Calculated properties

Within r²SCAN, tin-119 Mössbauer spectra of tetragonal Nb4SnTa3 (space group #123) is found to have a δ(Sn) relative to CaSnO3 or SnO2 of 1.40 mm/s, a nuclear quadrupole splitting of Sn of -0.16 mm/s, a tin electric field gradient (Vzz) of 1.98 ×10²¹ V/m² and an asymmetry parameter of the electric field gradient at Sn of 0.00. Within r²SCAN, tin-119 Mössbauer spectra of hexagonal CaGaRh3Sn (space group #187) is found to have a δ(Sn) relative to CaSnO3 or SnO2 of 1.67 mm/s, a nuclear quadrupole splitting of Sn of 1.22 mm/s, a tin electric field gradient (Vzz) of -14.7 ×10²¹ V/m² and an asymmetry parameter of the electric field gradient at Sn of 0.00. Within r2SCAN+rVV10, the 119Sn Mössbauer spectrum of Ba3SnI8 (space group C222) is found to have a δ(Sn) relative to CaSnO3 or SnO2 of 4.05 mm/s, a nuclear quadrupole splitting of Sn of 0.06 mm/s, a tin electric field gradient (Vzz) of -0.73 ×10²¹ V/m² and an asymmetry parameter of the electric field gradient at Sn of 0.05. The 119Sn Mössbauer spectrum of Ba2Sr3Al5Sn (space group P-6m2) was studied in r²SCAN, where its δ(Sn) relative to CaSnO3 or SnO2 equals 1.96 mm/s, its nuclear quadrupole splitting of Sn equals 0.19 mm/s, its tin electric field gradient (Vzz) equals -2.33 ×10²¹ V/m² and its asymmetry parameter of the electric field gradient at Sn equals 0.00. Within r²SCAN, tin-119 Mössbauer spectra of full-Heusler Ni2SnTi is found to have a δ(Sn) relative to CaSnO3 or SnO2 of 1.20 mm/s and a nuclear quadrupole splitting of Sn of 0.00 mm/s. Within r²SCAN, tin-119 Mössbauer spectra of tetragonal In3Pt4SnY2 (space group #115) is found to have a δ(Sn) relative to CaSnO3 or SnO2 of 1.57 mm/s, a nuclear quadrupole splitting of Sn of 0.47 mm/s, a tin electric field gradient (Vzz) of -5.66 ×10²¹ V/m² and an asymmetry parameter of the electric field gradient at Sn of 0.00. Tin-119 Mössbauer spectra of triclinic CeCl8Li2Sn (space group #2) was studied in r2SCAN+rVV10, where its δ(Sn) relative to CaSnO3 or SnO2 equals 4.15 mm/s, its nuclear quadrupole splitting of Sn equals 0.74 mm/s, its tin electric field gradient (Vzz) equals -8.07 ×10²¹ V/m² and its asymmetry parameter of the electric field gradient at Sn equals 0.81. Tin-119 Mössbauer spectra of rhombohedral MgSnTe2 (space group #166) was studied in r2SCAN+rVV10, where its δ(Sn) relative to CaSnO3 or SnO2 equals 3.72 mm/s, its nuclear quadrupole splitting of Sn equals -0.08 mm/s, its tin electric field gradient (Vzz) equals 0.98 ×10²¹ V/m² and its asymmetry parameter of the electric field gradient at Sn equals 0.00. Tin-119 Mössbauer spectra of tetragonal Au3Ca2Ga4Sn (space group #115) was studied in r²SCAN, where its δ(Sn) relative to CaSnO3 or SnO2 equals 1.97 mm/s, its nuclear quadrupole splitting of Sn equals 0.97 mm/s, its tin electric field gradient (Vzz) equals -11.7 ×10²¹ V/m² and its asymmetry parameter of the electric field gradient at Sn equals 0.00. Tin-119 Mössbauer spectra of tetragonal Au3Ba2Sb4Sn (space group #115) was studied in r2SCAN+rVV10, where its δ(Sn) relative to CaSnO3 or SnO2 equals 2.62 mm/s, its nuclear quadrupole splitting of Sn equals 1.48 mm/s, its tin electric field gradient (Vzz) equals -17.9 ×10²¹ V/m² and its asymmetry parameter of the electric field gradient at Sn equals 0.00. Within r2SCAN+rVV10, the 119Sn Mössbauer spectrum of Ag2HgSnTe3S (space group Cm) is found to have a δ(Sn) relative to CaSnO3 or SnO2 of 1.86 mm/s, a nuclear quadrupole splitting of Sn of -0.14 mm/s, a tin electric field gradient (Vzz) of 1.58 ×10²¹ V/m² and an asymmetry parameter of the electric field gradient at Sn of 0.80. Within r²SCAN, the 119Sn Mössbauer spectrum of Nb2Ni2Sn (space group Cmmm) is found to have a δ(Sn) relative to CaSnO3 or SnO2 of 1.57 mm/s, a nuclear quadrupole splitting of Sn of -1.20 mm/s, a tin electric field gradient (Vzz) of 14.1 ×10²¹ V/m² and an asymmetry parameter of the electric field gradient at Sn of 0.42. Tin-119 Mössbauer spectra of monoclinic Sb4SnTe7 (space group #11) was studied in r2SCAN+rVV10, where its δ(Sn) relative to CaSnO3 or SnO2 equals 3.33 mm/s, its nuclear quadrupole splitting of Sn equals 0.68 mm/s, its tin electric field gradient (Vzz) equals -8.22 ×10²¹ V/m² and its asymmetry parameter of the electric field gradient at Sn equals 0.01. Within r²SCAN, tin-119 Mössbauer spectra of tetragonal CaIn6Sn (space group #123) is found to have a δ(Sn) relative to CaSnO3 or SnO2 of 2.89 mm/s, a nuclear quadrupole splitting of Sn of 0.36 mm/s, a tin electric field gradient (Vzz) of -4.34 ×10²¹ V/m² and an asymmetry parameter of the electric field gradient at Sn of 0.00. Within r²SCAN, tin-119 Mössbauer spectra of hexagonal Mg7Sn (space group #187) is found to have a δ(Sn) relative to CaSnO3 or SnO2 of 2.27 mm/s, a nuclear quadrupole splitting of Sn of -0.28 mm/s, a tin electric field gradient (Vzz) of 3.33 ×10²¹ V/m² and an asymmetry parameter of the electric field gradient at Sn of 0.00. The 119Sn Mössbauer spectrum of ZnSnBr4 (space group C2/c) was studied in r2SCAN+rVV10, where its δ(Sn) relative to CaSnO3 or SnO2 equals 3.97 mm/s, its nuclear quadrupole splitting of Sn equals 0.54 mm/s, its tin electric field gradient (Vzz) equals -6.52 ×10²¹ V/m² and its asymmetry parameter of the electric field gradient at Sn equals 0.14. Tin-119 Mössbauer spectra of hexagonal CaSnZn (space group #186) was studied in r²SCAN, where its δ(Sn) relative to CaSnO3 or SnO2 equals 1.80 mm/s, its nuclear quadrupole splitting of Sn equals -0.31 mm/s, its tin electric field gradient (Vzz) equals 3.75 ×10²¹ V/m² and its asymmetry parameter of the electric field gradient at Sn equals 0.00. Within r2SCAN+rVV10, tin-119 Mössbauer spectra of monoclinic LiNSn (space group #12) is found to have a δ(Sn) relative to CaSnO3 or SnO2 of 2.06 mm/s, a nuclear quadrupole splitting of Sn of 1.99 mm/s, a tin electric field gradient (Vzz) of -23.4 ×10²¹ V/m² and an asymmetry parameter of the electric field gradient at Sn of 0.38. Within r²SCAN, tin-119 Mössbauer spectra of tetragonal Au2BaSn4 (space group #136) is found to have a δ(Sn) relative to CaSnO3 or SnO2 of 2.54 mm/s, a nuclear quadrupole splitting of Sn of 0.75 mm/s, a tin electric field gradient (Vzz) of -8.88 ×10²¹ V/m² and an asymmetry parameter of the electric field gradient at Sn of 0.35. The 119Sn Mössbauer spectrum of HgSnSe (space group Cmme) was studied in r2SCAN+rVV10, where its δ(Sn) relative to CaSnO3 or SnO2 equals 3.44 mm/s, its nuclear quadrupole splitting of Sn equals 0.88 mm/s, its tin electric field gradient (Vzz) equals -10.5 ×10²¹ V/m² and its asymmetry parameter of the electric field gradient at Sn equals 0.24. Within r²SCAN, tin-119 Mössbauer spectra of orthorhombic AgPd8Sn2 (space group #71) is found to have a δ(Sn) relative to CaSnO3 or SnO2 of 1.52 mm/s, a nuclear quadrupole splitting of Sn of -0.18 mm/s, a tin electric field gradient (Vzz) of 2.12 ×10²¹ V/m² and an asymmetry parameter of the electric field gradient at Sn of 0.30. Within r²SCAN, the 119Sn Mössbauer spectrum of TiNi6Sn (space group P4/mmm) is found to have a δ(Sn) relative to CaSnO3 or SnO2 of 1.39 mm/s, a nuclear quadrupole splitting of Sn of -0.15 mm/s, a tin electric field gradient (Vzz) of 1.81 ×10²¹ V/m² and an asymmetry parameter of the electric field gradient at Sn of 0.00. The 119Sn Mössbauer spectrum of LaMg2SnSi (space group I4mm) was studied in r²SCAN, where its δ(Sn) relative to CaSnO3 or SnO2 equals 1.90 mm/s, its nuclear quadrupole splitting of Sn equals -1.39 mm/s, its tin electric field gradient (Vzz) equals 16.8 ×10²¹ V/m² and its asymmetry parameter of the electric field gradient at Sn equals 0.00. Within r²SCAN, tin-119 Mössbauer spectra of hexagonal Ir2Sc3Sn3 (space group #189) is found to have a δ(Sn) relative to CaSnO3 or SnO2 of 1.87 mm/s, a nuclear quadrupole splitting of Sn of 1.02 mm/s, a tin electric field gradient (Vzz) of -12.3 ×10²¹ V/m² and an asymmetry parameter of the electric field gradient at Sn of 0.15.